First-principles data

monoclinic Al2Cu3LaO6 in C2/m, no. 12 / r2SCAN meta-GGA (remark: doubtful: the cell and its end members may not have kept one structure) / energy of mixing from CuAlO2 and CuLaO2 in the R-3m structure 150.9 meV/atom